Simulation summary

According to harmonic transition-state theory on RPBE//rev-vdW-DF2, NH2NH* → NH2* + NH* on W(110) has a log10 of the forward rate constant in s⁻¹ (200 °C) of 10.3, a log10 of the forward rate constant in s⁻¹ (300 °C) of 10.9, a log10 of the forward rate constant in s⁻¹ (400 °C) of 11.4 and a log10 of the backward rate constant in s⁻¹ (300 °C, per site at unit coverages) of -10.8. According to HSE06+rVV10 on r2SCAN+rVV10 geometries, one Y atom on unsupported monolayer h-BN with a hole formed by removing one N and its three neighbours, its 6 rim atoms each bonded to one H (remark: the same calculation in r2SCAN+rVV10 missed its lab check) has a binding energy (at its deepest site, against the free atom, positive if bound) of 0.64 eV, an energy relative to the free atom (at the transition state for passing through) of 0.33 eV, an energy relative to an adatom on the pristine sheet (at its deepest site) of -0.11 eV and an energy relative to an adatom on the pristine sheet (at the transition state for passing through) of 0.86 eV. At the rev-vdW-DF2 level, CCC adsorbed on the (110) facet of Al3Ti with Al as the terminating layer shows a net Bader charge on the adsorbate of -2.99 e, a work function change on adsorption (one adsorbate per 1.4 nm²) of 0.07 eV and a highest harmonic wavenumber of the adsorbate of 1740 cm-1. According to r2SCAN with half a core hole, an O atom (neighbours Zn at 2.00 Å (which has 4 O), Zn at 2.02 Å (4 O), In at 2.18 Å (5 O), In at 2.25 Å (6 O); 2.7 Å from the defect) at an O vacancy (charge 0; the missing O was bonded to 2 Ga and 1 Zn; nearest metals Ga at 1.4 Å, Ga at 1.7 Å, Zn at 2.0 Å, Zn at 3.0 Å and In at 3.2 Å) in amorphous 2:1:2 indium-gallium-zinc oxide (remark: such values missed their lab check; a learned potential made the glass) has a shift of the onset of the O K-edge absorption (relative to the same atom without the defect) of -0.01 eV and a shift of the centroid of the O K-edge absorption (relative to the same atom without the defect) of -0.14 eV. At the B2GP-PLYP-D3(BJ)//ωB97X-D3(BJ) level, the gas-phase dissociative ionization e⁻ + SbO(OH) → Sb(OH)⁺ + O + 2 e⁻ (remark: not checked against measurements) shows a thermochemical threshold energy at 0 K of 12.77 eV. At the B2GP-PLYP-D3(BJ)//ωB97X-D3(BJ) level, the gas-phase ion-pair formation e⁻ + In(OEt) → In⁺ + OEt⁻ + e⁻ (remark: not checked against measurements) shows a thermochemical threshold energy at 0 K of 7.61 eV. At the PBE0-D3(BJ)//ωB97X-D3(BJ) level, the reaction TaF5(OH2)(g) + e⁻ → TaF5⁻(g) + H2O⁺(g) + e⁻ (remark: not checked against measurements) shows a thermochemical threshold energy at 0 K of 12.13 eV. At the r²SCAN level, an In atom (bonded to 6 O at 2.07 to 2.50 Å) in amorphous 4:1:1 indium-gallium-zinc oxide (quenched, defect-free, sample ID 2) (remark: such values missed their lab check, which had only other elements; a learned potential made the glass) shows a quadrupole coupling C_Q of ¹¹⁵In of 183 MHz and a field-gradient asymmetry η of 0.67. According to r2SCAN with a full core hole, an O atom (of a hydroxyl; neighbours Zn at 2.02 Å (which has 4 O), In at 2.23 Å (6 O), In at 2.50 Å (6 O); H at 0.993 Å; 0.99 Å from the defect) at interstitial H (charge +1; as a hydroxyl; nearest metals Zn at 2.1 Å, Zn at 2.4 Å, In at 2.6 Å, In at 2.7 Å and Zn at 2.7 Å) in amorphous oxide of In and Zn in the atomic ratio 1:3 (smeared by 1 eV, energy axis anchored to the peak position measured for ZnO) (remark: not checked against measurements; a learned potential made the glass; includes a lasting rearrangement of the glass) has a peak cross-section of the O K-edge absorption (1st of 4 peaks) of 0.78 Mb, a peak cross-section of the O K-edge absorption (2nd of 4 peaks) of 0.99 Mb, a peak cross-section of the O K-edge absorption (3rd of 4 peaks) of 1.09 Mb and a peak cross-section of the O K-edge absorption (4th of 4 peaks) of 0.53 Mb. At the r²SCAN level, an O atom (neighbours Zn at 1.94 Å (which has 4 O), Zn at 1.99 Å (4 O), Zn at 2.00 Å (4 O), Ga at 2.09 Å (5 O); 2.42 Å from the defect) at interstitial H (charge 0; as H on metal; nearest metals Zn at 1.7 Å, Zn at 1.7 Å, Zn at 2.4 Å, Ga at 3.0 Å and Ga at 3.3 Å) in amorphous oxide of Ga and Zn in the atomic ratio 1:5 (remark: a learned potential made the glass; this form is never the stable one in HSE06) shows an isotropic ¹⁷O hyperfine coupling of -23.4 MHz, a principal ¹⁷O hyperfine value (smallest in size) of -3.3 MHz, a principal ¹⁷O hyperfine value (middle in size) of -3.5 MHz and a principal ¹⁷O hyperfine value (largest in size) of -63.3 MHz. At the ωB97M-V//PBE0-D3(BJ) level, the gas-phase reaction SbH2(OEt) → SbH3 + MeCHO (remark: not checked against measurements) shows an activation enthalpy at 298 K (one step) of 225.4 kJ/mol, a Gibbs energy of activation at 298 K and 1 bar (one step) of 226 kJ/mol, a Gibbs energy of activation at 500 K and 1 bar (one step) of 225 kJ/mol and a Gibbs energy of activation at 700 K and 1 bar (one step) of 225 kJ/mol. According to transition-state theory on r2SCAN+rVV10, the reaction O-H* + MoO2Cl2 → O-MoO2Cl* + HCl at a full inhibitor layer of 1,3-diisopropylimidazol-2-ylidene (bound by IiPr → IiPr*; 0.9 per nm²) on a-Al2O3 with an OH site density of 7.2 sites/nm² (A = 1.11 nm², P = 10 Pa) (remark: not checked against measurements; one patch of a glass that a learned potential made; the slab has a lower form; with estimated vibrations) has a Arrhenius activation energy of the reaction from the adsorbed state (400 °C) of 0.75 eV, a log10 of the prefactor of the reaction from the adsorbed state in s⁻¹ (400 °C) of 13.2, a log10 of the rate constant of the reaction from the adsorbed state in s⁻¹ (400 °C) of 7.6, a log10 of the reverse rate constant in s⁻¹ (400 °C) of 7.6, a Arrhenius activation energy of desorption of the gaseous product (400 °C) of 0.70 eV and a log10 of the prefactor of desorption of the gaseous product in s⁻¹ (400 °C) of 15.2.